Computed values

## monoclinic yttrium niobate(100) slab in #4, 10.4-Å-thick slab
MACE-MPA-0 (machine-learned potential) results
surface energy σ: 0.85 J m-2

## trigonal magnesium cadmium zinc oxide (MgCdZnO₃) in #156, (11-20) surface, 10.0-Å-thick slab
DFT-PBEsol results
surface energy σ: 0.93 J m-2

## trigonal ordered Ta₀.₅Nb₀.₅SiC₂ in #156, Bi_Si center (site 1 of 2), sublattice concentration 1/8
r²SCAN+SOC results
N(E) within ~0.4 eV of E_F: 0.334 states/eV per atom

## zinc-blende aluminum phosphide(110) slab in #216, 3.9-Å-thick slab
DFT-HSE06 results
conduction band minimum below the vacuum level: 3.53 eV